Computed values

We ran DFT-PBEsol on orthorhombic Hf2Zr2Ni7Ge6 [Fmmm, No. 69] (remark: doubtful: it includes the strain energy of another functional's geometry) and found that its energy of mixing ΔE_mix (reference states: Hf4Ni7Ge6 and Zr4Ni7Ge6, both in space group Im-3m) is -0.805 meV atom⁻¹.